Q: What does DFT-r2SCAN give for tetragonal Y2Cu2O2SeS (P4mm)?
A: The gap slope with pressure is 51.6 meV/GPa, the calculated gap slope with log volume is -4.79 eV, the calculated least direct gap slope with log volume is -4.79 eV and the hydrostatic bulk modulus is 92.8 GPa.

Task: estimate the r2SCAN+U result for Fe3O2F4 (C2).
Answer: gap slope with pressure -3.2 meV/GPa, calculated gap slope with log volume 0.46 eV, calculated least direct gap slope with log volume 0.46 eV, log moment slope with log volume 0.12 and hydrostatic bulk modulus 142 GPa